Computed values

r2SCAN meta-GGA run on KMn6O12 (I4/m) finished: formation enthalpy = -2.1 eV atom⁻¹
r2SCAN meta-GGA run on Ti4InAlN2 (#51) finished: B0 = 160 GPa
the Boltzmann equation for a metal (on r²SCAN's electron-phonon coupling, with PBEsol's spin-orbit correction) run on HfVIr (Imma) finished: electronic mean free path ℓ at T = 300 K from r²SCAN, with any spin–orbit coupling correction included = 5.0 nm, phonon-limited electrical resistivity at 300 K = 29.11 μΩ cm, r2SCAN resistivity of a square wire of width 8 nm at 300 K, including any spin-orbit correction = 36.9 μΩ cm, Drude relaxation time at 300 K (r2SCAN, with any spin-orbit correction) = 11.4 fs, resistivity along the most resistive direction divided by that along the least resistive (r²SCAN, any spin-orbit correction included) = 1.55, phonon-limited resistivity at 300 K along the most conductive direction (r2SCAN, with any spin-orbit correction) = 25.36 μΩ cm
r²SCAN+rVV10 run on CsErZnTe3 (Cmcm), (130) surface (remark: perhaps lowered by a distortion) finished: surface formation energy = 0.4 J/m2
r²SCAN+U, with HSE06's ε∞ run on CuGeO3 (P21/c) finished: static dielectric constant ε0 = 11
Boltzmann equation in r²SCAN+rVV10 run on tetragonal BiOCl (P4/nmm) finished: coherence fraction κC/(κP + κC) at 300 K in vdW-corrected r2SCAN = 3.51 %, lattice thermal conductivity anisotropy κ_max/κ_min at 300 K (dispersion-corrected r2SCAN) = 3.76, minimum over directions of the lattice thermal conductivity (LTC) at 300 K using r²SCAN with a dispersion correction = 1.41 W/mK, average frequency-normalised phonon broadening at 300 K from r2SCAN including dispersion interactions = 2.96 %, average lattice thermal conductivity at 300 K (r2SCAN, dispersion-corrected for layered and chain structures) = 4.00 W/mK
r²SCAN+U run on La3SmCr4O12 (Pm) (remark: 4f moments left out) finished: magnetic moment per atom = 0.0 μ_B/atom
HSE06 hybrid DFT run on Cu2ZnSiTe2S2 (#5) finished: highest Γ-point phonon frequency without LO–TO splitting (HSE06) = 481 cm⁻¹, HSE06 IIR of the most intense line = 515 km/mol per formula unit, HSE06 total integrated infrared absorption intensity per unit volume = 11.11 km/mol per Å³, fraction of the total IR intensity in the strongest line (HSE06) = 26 %